Simulation summary

r²SCAN gives Pd on the Au site (PdAu) in NbAu<sub>2</sub> (space group P6/mmm) (substitution level 1/18) a density of states within about 0.4 eV of the Fermi energy of 0.317 states/eV per atom.

HSE06 gives SrPtNiGa2 (space group P4/nmm) a density of states within about 0.4 eV of the Fermi energy of 0.398 states/eV per atom.

vdW-DF3-opt1 predicts that WRh<sub>3</sub> (space group P6<sub>3</sub>/mmc) has a density of states within about 0.4 eV of the Fermi energy of 0.716 states/eV per atom.

rMS-RPBEl gives a neutral Ga vacancy (VGa) (site 1 of 2) in BaSrGa<sub>2</sub>Al<sub>2</sub> (space group P4mm) (24-atom simulation cell) a density of states within about 0.4 eV of the Fermi energy of 0.451 states/eV per atom.

OFR2 gives Y on the Sr site (YSr) in SrPtPd<sub>2</sub>As (space group C2/m) (substitution level 1/6) a density of states within about 0.4 eV of the Fermi energy of 0.457 states/eV per atom.

PBEsol gives CaMg<sub>2</sub>La (space group Fm-3m) a density of states within about 0.4 eV of the Fermi energy of 0.939 states/eV per atom.

r2SCAN+SOC gives K on the La site (KLa) in T′-phase La<sub>2</sub>CuO<sub>4</sub> (substitution level 1/10) a density of states within about 0.4 eV of the Fermi energy of 0.666 states/eV per atom.

PBEsol gives Ni on the Cu site (NiCu) in MgYCu<sub>4</sub> (space group F-43m) (substitution level 1/16) a density of states within about 0.4 eV of the Fermi energy of 0.496 states/eV per atom.

r2SCAN+SOC predicts that Ca<sub>2</sub>Ir<sub>3</sub>PdGe<sub>4</sub> (space group P-4m2) has a density of states within about 0.4 eV of the Fermi energy of 0.496 states/eV per atom.

PBEsol predicts that Ru substituting for Co in La3CoBi (space group R-3m) (1 in 7) has a density of states within about 0.4 eV of the Fermi energy of 0.883 states/eV per atom.

BEEF-vdW gives Al substituting for Si in Hf2PdSi2 (space group Immm) (1 in 16) a density of states within about 0.4 eV of the Fermi energy of 0.568 states/eV per atom.

r2SCAN+SOC predicts that Cu2TiTe3 (space group P21/m) has a density of states within about 0.4 eV of the Fermi energy of 0.273 states/eV per atom.

r2SCAN+SOC predicts that VPd<sub>6</sub>Cu<sub>5</sub> (space group C2/m) has a density of states within about 0.4 eV of the Fermi energy of 0.578 states/eV per atom.

PBEsol gives Sn on the Bi site (SnBi) in Y<sub>2</sub>Ge<sub>2</sub>Bi (space group P4/mbm) (substitution level 1/6) a density of states within about 0.4 eV of the Fermi energy of 0.542 states/eV per atom.

PBEsol+SOC gives CsCl-type CoSi a density of states within about 0.4 eV of the Fermi energy of 0.695 states/eV per atom, a largest atomic spin magnetic moment of 0.501 μB and a largest absolute orbital contribution to an atom's magnetic moment of 0.013 μB.

r²SCAN gives a neutral Pt vacancy (VPt) (site 2 of 3) in FeCo<sub>4</sub>Pt<sub>5</sub> (space group Pmmm) (40-atom simulation cell) a density of states within about 0.4 eV of the Fermi energy of 0.744 states/eV per atom, a spin polarisation of the electronic states near the Fermi level of -58.51 %, a net spin magnetization integrated over the cell of 53.3 μB and a largest atomic spin magnetic moment of 3.340 μB.

BEEF-vdW gives MnPt<sub>2</sub>Ni<sub>5</sub> (space group Pmmm) a density of states within about 0.4 eV of the Fermi energy of 1.323 states/eV per atom, a spin polarisation of the electronic states near the Fermi level of -27.63 % and a largest atomic spin magnetic moment of 3.303 μB.

r²SCAN predicts that Al substituting for Ge in HfRu2Ge (space group Fm-3m) (1 in 8) has a density of states within about 0.4 eV of the Fermi energy of 0.223 states/eV per atom.

revTPSS predicts that Ge on the Al site (GeAl) (site 2 of 5) in CoAl<sub>7</sub> (space group P2/m) (with 7.14% germanium) has a density of states within about 0.4 eV of the Fermi energy of 0.436 states/eV per atom.

HSE12s predicts that Sn on the Sb site (SnSb) in MgPt<sub>7</sub>Sb<sub>2</sub>P<sub>2</sub> (space group C2/m) (substitution level 1/8) has a density of states within about 0.4 eV of the Fermi energy of 0.344 states/eV per atom.

HSE06 predicts that Pd on the Sn site (PdSn) in NiAs-type SnCu (substitution level 1/16) has a density of states within about 0.4 eV of the Fermi energy of 0.299 states/eV per atom.

r2SCAN+SOC gives LaYAuSi<sub>3</sub> (space group Fmmm) a density of states within about 0.4 eV of the Fermi energy of 0.327 states/eV per atom.

N12 gives Y on the Pt site (YPt) (site 2 of 3) in tetragonal Pt<sub>3</sub>Al (space group P4/mbm) (substitution level 1/24) a density of states within about 0.4 eV of the Fermi energy of 0.455 states/eV per atom.

HSE06 gives Mg<sub>2</sub>Sc<sub>6</sub>O (space group Fm-3m) a density of states within about 0.4 eV of the Fermi energy of 0.696 states/eV per atom.